{"formula": "Ag2AlTe4Zn", "sg": "Fmm2, no. 42", "xc": "r²SCAN+SOC", "density of electronic states g(E) within roughly 0.4 eV on either side of the Fermi level [states/eV per atom]": 0.399}
{"formula": "C10H24N2O4", "sg": "C2/m", "xc": "DFT-LDA", "calculated smallest direct gap [eV]": 3.556}
{"formula": "Al2GeMn", "sg": "Cmcm, no. 63", "case": "ferromagnetic order", "xc": "MS1", "remark": "doubtful", "volume per atom [A^3/atom]": 14.6}
{"formula": "copper(I) cyanide", "sg": "P6mm, no. 183", "case": "+2.4% isotropic strain within the (11-20) plane", "xc": "DFT (r2SCAN)", "directional harmonic mean hole mass ⟨1/m_h*⟩⁻¹ [m_0]": 2.259, "mean in-plane stress (negative in compression) [GPa]": 6.877}
{"formula": "A15 CoV3", "case": "+2% isotropic strain within the (110) plane", "xc": "hybrid DFT (HSE06)", "calculated E_gap [eV]": 0.00}
{"formula": "MnCu4Al5", "sg": "P4/mmm", "case": "-0.75% biaxial strain in the (100) plane", "xc": "DFT (PBEsol)", "remark": "doubtful", "density of electronic states g(E) within roughly 0.2 eV on either side of the Fermi level [states/eV per atom]": 0.349, "total energy per atom referenced to zero strain [meV atom⁻¹]": 0.741}
{"formula": "Ba2SeH2", "sg": "I4/mmm", "xc": "SCAN", "remark": "doubtful", "directional harmonic mean hole mass ⟨1/m_h*⟩⁻¹ [m_0]": 2.493}
{"formula": "AgNi3SbSn2", "sg": "Cm, no. 8", "case": "-3% isotropic strain within the (100) plane", "xc": "DFT (r2SCAN)", "volume per atom [A^3/atom]": 16.9}
{"formula": "CaO3Sb", "sg": "C2/m, no. 12", "case": "cell parameters taken from BaSbO3", "xc": "hybrid DFT (HSE06)", "calculated E_gap [eV]": 2.06}
{"formula": "C11H17NS3", "sg": "P1", "xc": "HSE06+D3", "remark": "doubtful", "electron band mass [m_0]": 5.52}
{"formula": "Ca2O4V", "sg": "I4/mmm, no. 139", "case": "cell parameters taken from Sr2VO4", "xc": "hybrid DFT (HSE06)", "max. atomic spin moment m_s [μ_B]": 1.048}
{"formula": "Ba2Bi2Cd", "sg": "Cmc2_1, no. 36", "case": "cell parameters taken from Ba2MgBi2", "xc": "DFT-LDA", "calculated E_gap [eV]": 0.00}
{"formula": "Fe7Ni", "sg": "Pmmm, no. 47", "xc": "EAM (force field)", "polycrystalline shear modulus in the Voigt-Reuss-Hill approximation [GPa]": 72.36, "Hill-averaged Young's modulus [GPa]": 189.2, "ν (Hill average)": 0.308, "isotropic aggregate V_P [km/s]": 5.719, "polycrystalline shear wave velocity [km/s]": 3.014, "Debye temperature from elastic wave velocities [K]": 441.7}
{"formula": "Ga2SrTe4", "sg": "Cccm, no. 66", "xc": "DFT (PBEsol)", "formation energy from the elements [eV atom⁻¹]": -0.72}
{"formula": "Cu2MgSSe3Si", "sg": "P1, no. 1", "case": "ordered, space group P1, 50% unlike pairs", "xc": "hybrid DFT (HSE06)", "density ρ [g cm⁻³]": 4.346, "average nearest-neighbor distance ⟨d_NN⟩ [angstrom]": 2.288, "a-axis lattice constant [angstrom]": 6.741, "b-axis lattice constant [angstrom]": 6.781, "lattice parameter c [angstrom]": 7.885}
{"formula": "MgInSnPb", "sg": "P4mm", "xc": "DFT (PBEsol)", "formation energy from the elements [eV atom⁻¹]": -0.06}